Q: What does DFT (r2SCAN) give for Hf₀.₅Zr₀.₅O₂ with the monoclinic P21/c structure, Y acceptors on 6.25% of the cation sublattice, O-site vacancies (1.56%) providing charge compensation (on a (001) polar-phase template at -2% epitaxial strain, in its own energetically favored orientation, one Hf₁₅Zr₁₅Y₂O₆₃ quasirandom configuration) (remark: not checked against measurements)?
A: The computed E_gap (counting any defect levels) is 4.21 eV.

Q: What does hybrid DFT (HSE06) give for wurtzite ZnO with Li on 16.7% of the cation sites and Y on 16.7% of the cation sites (stress-free, one quasi-random Zn32Li8Y8O48 cell) (remark: this method missed its lab check)?
A: The computed E_gap (counting any defect levels) is 3.11 eV.

Task: estimate the hybrid DFT (HSE06) result for Ge-substituted polar orthorhombic ZrO₂ (6.25% of cation sites) with plane-by-plane dopant filling of adjacent cation planes normal to the Pca2_1 c axis (fully relaxed Zr₃₀Ge₂O₆₄ supercell) (remark: not checked against measurements).
Answer: computed E_gap (counting any defect levels) 5.52 eV

Task: estimate the DFT-PBEsol result for polar orthorhombic (Pca21) ZrO2 with Sr on 3.12% of the cation sites and compensating vacancies on 1.56% of the O sites ((111) film at +2% biaxial strain, one quasi-random Zr31SrO63 cell) (remark: not checked against measurements).
Answer: computed E_gap (counting any defect levels) 3.52 eV

Task: estimate the DFT-PBEsol result for ZrO₂ with the monoclinic P21/c structure, Gd acceptors on 12.5% of the cation sublattice, O-site vacancies (3.12%) providing charge compensation (on a (001) polar-phase template at 0% epitaxial strain, in its own energetically favored orientation, one Zr₂₈Gd₄O₆₂ quasirandom configuration) (remark: not checked against measurements; 4f levels left out).
Answer: computed E_gap (counting any defect levels) 3.57 eV

Q: What does DFT-PBEsol give for orthorhombic Hf₀.₅Zr₀.₅O₂ (space group Pbca, antipolar) (on a (111) polar-phase template at +1% epitaxial strain, in its own energetically favored orientation, one Hf₁₆Zr₁₆O₆₄ quasirandom configuration) (remark: not checked against measurements)?
A: The computed E_gap is 3.89 eV.

Task: estimate the HSE06 on r2SCAN+rVV10 geometries result for Gd-doped, O-deficient tetragonal Hf₀.₅Zr₀.₅O₂ (P42/nmc) with Gd on 6.25% of cation sites and compensating vacancies on 1.56% of O sites (on a (111) polar-phase template at -1% epitaxial strain, in its own energetically favored orientation, one Hf₁₅Zr₁₅Gd₂O₆₃ quasirandom configuration) (remark: not checked against measurements; the tetragonal cell is distorted, and is tetragonal only on average; 4f levels left out).
Answer: computed E_gap (counting any defect levels) 5.70 eV

Task: estimate the HSE06 on r2SCAN+rVV10 geometries result for monoclinic (P21/c) Hf0.25Zr0.75O2 with uncompensated vacancies on 6.25% of the O sites (stress-free, one quasi-random Zr24Hf8O60 cell) (remark: not checked against measurements).
Answer: computed E_gap (counting any defect levels) 1.40 eV

Q: What does HSE06 on r2SCAN+rVV10 geometries give for WZ Ga₀.₆₇Sc₀.₃₃N (bulk) (ordered alloy with zigzag chains of the rarer cation, stress-free) (remark: not checked against measurements)?
A: The computed E_gap is 4.32 eV.

Task: estimate the HSE06 on r2SCAN+rVV10 geometries result for polar orthorhombic (Pca2_1) Hf₀.₅Zr₀.₅O₂, Ca on 3.12% of cation sites, compensating O vacancies on 1.56% of O sites, uncompensated O vacancies on 1.56% of O sites (zero stress, single Zr₁₆Hf₁₅CaO₆₂ SQS, lowest-energy unconstrained switching path found, 32 f.u. reversed) (remark: the saddle is unconfirmed).
Answer: computed E_gap (at the transition state) 2.34 eV

Task: estimate the HSE06 on r2SCAN+rVV10 geometries result for TiO₂ anatase ((112) epitaxial film at a biaxial misfit strain of +1%, C2/c phase) (remark: not checked against measurements).
Answer: computed E_gap 3.67 eV

Q: What does hybrid DFT (HSE06) give for monoclinic (P21/c) HfO2 with Al on 6.25% of the cation sites and compensating vacancies on 1.56% of the O sites (stress-free, one quasi-random Hf30Al2O63 cell) (remark: not checked against measurements)?
A: The computed E_gap (counting any defect levels) is 5.72 eV.

Q: What does r2SCAN+rVV10 give for a perovskite SrTiO₃ supercell of 8 formula units with 2 O replaced by N and another 1 O removed (min-energy config. found, stress = 0, SG Pm) (remark: not checked against measurements)?
A: The computed E_gap is 1.70 eV.

Q: What does HSE06 on r2SCAN+rVV10 geometries give for monoclinic P21/c ZrO₂ co-doped with Ga (3.12%) and Ta (3.12%) on the cation sublattice (0 GPa, Zr₃₀GaTaO₆₄ quasirandom supercell, single configuration) (remark: not checked against measurements)?
A: The computed E_gap (counting any defect levels) is 5.11 eV.

Q: What does DD-PBE0 on r2SCAN+rVV10 geometries give for perovskite SrTiO₃:Zr (1 Zr_Ti per 4 f.u.) (biaxially strained (001) film, ε = +1%, space group P1) (remark: not checked against measurements; for one orientation of the dopants)?
A: The computed E_gap is 4.20 eV.

Task: estimate the r2SCAN+rVV10 result for Ge:ZrO₂, monoclinic P21/c, with Ge on 6.25% of cation sites and uncompensated V_O on 1.56% of O sites (0 GPa, Zr₃₀Ge₂O₆₃ quasirandom supercell, single configuration) (remark: not checked against measurements).
Answer: computed E_gap (counting any defect levels) 2.79 eV

Task: estimate the DFT-PBEsol result for O-doped wurtzite AlN with O on 6.25% of anion sites and charge-compensating vacancies on 2.08% of cation sites ((0001)-oriented film, +3% biaxial strain, Al₄₇N₄₅O₃ supercell) (remark: the same calculation in HSE06 missed its lab check).
Answer: computed E_gap (counting any defect levels) 2.93 eV

Task: estimate the rev-vdW-DF2 result for single-layer ZrSe₂ capped with an oppositely oriented SnSe₂ monolayer in the AbC BaC arrangement (registry given bottom first, anions in caps, strained to a shared lattice constant a) (remark: not checked against measurements).
Answer: computed E_gap 0.40 eV

Q: What does HSE06 on r2SCAN+rVV10 geometries give for Ge-doped antipolar orthorhombic ZrO₂ (Pbca, 12.5% cation substitution, dopants filling neighboring cation planes one after another, planes normal to the polar-phase b axis) (fully relaxed Zr₂₈Ge₄O₆₄ supercell) (remark: not checked against measurements)?
A: The computed E_gap (counting any defect levels) is 5.15 eV.

Task: estimate the HSE06 on r2SCAN+rVV10 geometries result for the 180° domain wall on (21-30) in wurtzite BN (an IDB* with a kink every 2½ cells, whose step moves those kinks, at +2% biaxial strain across the polar axis) (remark: not checked against measurements; small changes of the gap are unreliable).
Answer: computed E_gap (of a single domain, on the supercell's k-mesh) 6.69 eV, computed E_gap (with the walls, on the supercell's k-mesh) 6.72 eV, VBM shift relative to a single domain -0.01 eV and conduction band minimum relative to that of a single domain 0.02 eV

Q: What does HSE06 on r2SCAN+rVV10 geometries give for Sr-Sn co-doped wurtzite AlN with 4.17% Sr and 4.17% Sn on the cation sites (zero stress, single Al₄₄Sr₂Sn₂N₄₈ SQS, lowest-energy unconstrained switching path found, 48 f.u. reversed)?
A: The computed E_gap (at the transition state) is 3.73 eV.

Task: estimate the DD-PBE0 on r2SCAN+rVV10 geometries result for rutile TiO2 with 2 Ga for Ti and 1 O vacancy in 8 formula units (lowest arrangement found, (110) film clamped to the lattice of IrO2, space group P1) (remark: not checked against measurements; for one orientation of the dopants).
Answer: computed E_gap 3.46 eV

Q: What does HSE06 on r2SCAN+rVV10 geometries give for ferroelectric Pca21-phase Hf₀.₇₅Zr₀.₂₅O₂ with uncompensated V_O (1.56% of O sites) (zero stress, single Hf₂₄Zr₈O₆₃ SQS, lowest-energy unconstrained switching path found, 32 f.u. reversed)?
A: The computed E_gap (at the transition state) is 2.63 eV.

Task: estimate the DD-PBE0 on r2SCAN+rVV10 geometries result for perovskite SrTiO3 with 1 Si for Ti in 4 formula units (stress-free, space group P4/m) (remark: not checked against measurements).
Answer: computed E_gap 3.41 eV